First-principles data

| formula | symmetry | case | theory | result |
|---|---|---|---|---|
| Nb₃Se₄Te₂ | P1 | - | rVV10 | E_f -0.64 eV atom⁻¹ |
| Cu₂Ni₂Ru | R3̄m | (101̄1) facet, 8.8 Å film | DFT (PBEsol) | average DOS within approximately ±0.2 eV of the Fermi level 1.185 states/eV per atom |